We ran r²SCAN on ordered Sn$_{0.125}$Ge$_{0.125}$Si$_{0.75}$ (P-42m) and found that its cell volume per atom is 22.0 Å³ per atom.